Calculations on H* on Ir(111) with 6.8 pre-adsorbed CN* per nm² (A = 1.03 nm²) with RPBE//rev-vdW-DF2 (remark: the same calculation in rev-vdW-DF2 missed its lab check on clean surfaces; the layer rearranges into a higher form than its reference, and a lower one may exist; the search may have missed a lower arrangement of the layer) yield a formation energy with H2(g) as the reference state of -0.19 eV and an E_ads − E_ads(clean surface), positive if weaker of 0.18 eV.
Calculations on substitutional Cl at the O site in a-InGaZnO with In:Ga:Zn = 1:3:2 (O site originally coordinated by Ga (1.85 Å) and two In (2.09, 2.09 Å), EF at the CBM, referenced to ½Cl2 and ½O2) with HSE06 (relaxed in HSE06) (remark: a learned potential made the glass; not checked against measurements; one site in one model) yield a ΔEf (charge +1) of 2.69 eV and a ΔEf (charge -1) of 3.14 eV.
Calculations on missing oxygen atom in amorphous In-Ga-Zn oxide with In, Ga and Zn in the atomic ratio 2:3:1 (mean over sites, Fermi level at the conduction band minimum, against ½O2) with DD-PBE0 (remark: a learned potential made the glass; not checked against measurements) yield a ΔEf (charge +2) of 4.30 eV.
Calculations on the CH3CHNHCH3 adsorbate on the Co/Si-terminated CoSi2(110) facet with r2SCAN+rVV10//rev-vdW-DF2 (remark: the same calculation in rev-vdW-DF2 missed its lab check) yield a formation energy (gas-phase references: CH4, NH3, H2) of 1.51 eV.
With r2SCAN+rVV10//rev-vdW-DF2, we obtain for atomic H adsorbed on Ru(0001) precovered with 2.0 tmm per nm² (1.02 nm² cell, tmm: trimethylenemethane) (remark: the same calculation in rev-vdW-DF2 missed its lab check on clean surfaces) a formation energy with H2(g) as the reference state of -0.73 eV and an E_ads − E_ads(clean surface), positive if weaker of 0.00 eV.
Calculations on F at an interstitial site in low-density amorphous InGaZnO4, ρ = 5.24 g cm⁻³ (site where it relaxes to a fluoride ion in the -1 charge state, d(F–Zn) = 2.21 Å, d(F–In) = 2.22, 2.63 Å, EF = EC, μ_F = ½E(F2)) with DFT (r2SCAN) (remark: a learned potential made the glass; not checked against measurements; one site in one model) yield a ΔEf (charge -1) of -3.55 eV.
Calculations on surface-bound Si(CH3)(OC(CH3)(CHC(CH3)(O))) on Mo(110) with r2SCAN+rVV10//rev-vdW-DF2 (remark: the same calculation in rev-vdW-DF2 missed its lab check) yield an E_f (vs. CH4(g), SiH4(g), H2O(g), H2(g)) of 2.00 eV.
Calculations on Al adatom on W(110) with optB88-vdW//rev-vdW-DF2 (remark: the same calculation in rev-vdW-DF2 missed its lab check) yield a formation energy relative to Al(s) of -0.65 eV.
With hybrid DFT (HSE06), we obtain for substitutional N at the O site in a-InGaZnO with In:Ga:Zn = 1:2:1 (site-averaged, EF at the CBM, relative to ½N2 and ½O2) (remark: a learned potential made the glass; not checked against measurements, and a related check on crystals missed) a ΔEf (charge +1) of 5.59 eV and a ΔEf (charge -1) of 3.64 eV.
With rev-vdW-DF2, we obtain for Ir(cyclo[CCHCHCHCH]) adsorbed on Si-terminated IrSi(011) (axes b < a < c) (remark: this method missed its lab check) a formation energy relative to Ir(s), CH4(g) and H2(g) of 5.60 eV.
Calculations on substitutional N at the O site in a-InGaZnO with In:Ga:Zn = 2:1:2 (Fermi level at Ec, reference states 1/2 N2 and 1/2 O2, first shell of the O site before defect formation: Ga 1.94 Å, Zn 1.98 Å, Zn 1.99 Å, In 2.22 Å) with DD-PBE0 (remark: a learned potential made the glass; not checked against measurements, and a related check on crystals missed; a single hole may be bound too weakly; one site in one model; includes a lasting rearrangement of the glass) yield a ΔEf (charge 0) of 4.95 eV.
With RPBE//rev-vdW-DF2, we obtain for Ti(CH3CH(CH3)O)3 adsorbed on Al-terminated γ-TiAl(110) (remark: the same calculation in rev-vdW-DF2 missed its lab check) a formation energy referenced to solid Ti and gas-phase CH4, H2O and H2 of 3.98 eV.